Calculated properties

When tetragonal Hg2SiTe4 in I-42m, #121 is calculated with r²SCAN (remark: doubtful), the hole mass (harmonic mean over directions) is 0.210 m_e.
We ran r²SCAN on monoclinic MgSnCSe in C2, #5 and found that its lattice constant a is 7.629 Å, its lattice constant b is 11.45 Å, its lattice constant c is 5.323 Å, its density is 4.664 g/cm³ and its mean distance to the nearest neighbour is 2.277 Å.
We ran SCAN on rhombohedral CaBi2SiO6 in R3, #146 and found that its mean electron effective mass is 0.75 electron masses.
When trigonal PbCdSe2 in P3m1, #156 is calculated with PBEsol, the mean electron effective mass is 0.34 electron masses.
We ran PBE0 on monoclinic NaLiH2S2 in Pm, #6 and found that its theoretical band gap is 5.29 eV.
We ran HSE06 on tetragonal Sr2NiO4 in I4/mmm, #139 (spins ferromagnetic) and found that its largest spin moment on one atom is 0.024 μB.
We ran HSE06 on tetragonal Y2Co4Si3P in P4mm, #99 (spins alternating (100) planes) (remark: doubtful: a missing or small moment may come from starting with too little spin, or none) and found that its density of states within about 0.2 eV of the Fermi level is 0.237 states/eV per atom and its largest spin moment on one atom is 0.004 μB.
When tetragonal ordered BaSe0.8Te0.2 in I4/m, #87 is calculated with r²SCAN, the theoretical smallest direct gap is 2.343 eV.